First-principles data

Crystal; Space group; Case; Method; DOS within ~0.4 eV of E_F [states/eV per atom]
La2ScRh4Ge3; C222, orthorhombic; Zn substitutional on Ge (5-fold site), substitution level 1/9; r²SCAN+SOC; 0.580
Hf2Cu3Ga; Fmmm, orthorhombic; -; HSE; 0.548